Calculated properties

ramsdellite MnO2 [Pnma, no. 62] by r2SCAN+U → electron effective mass along b 1.5 mₑ, electron effective mass me* along the c direction 4.3 mₑ, electron effective mass along [100] 12 mₑ